Computed values

We ran r2SCAN on C12H5Cl5 [P-1, triclinic] and found that its r²SCAN bandgap excluding SOC is 3.64 eV.

We ran r2SCAN on C10H20F2N2O2Si2 [P21/c] and found that its r²SCAN bandgap excluding SOC is 5.16 eV.

We ran r2SCAN on KGaTe3 [P1, triclinic] and found that its r²SCAN bandgap excluding SOC is 1.52 eV.

When Na2CdSi2O6 [Pmn21] is calculated with r2SCAN, the r²SCAN bandgap excluding SOC is 3.70 eV.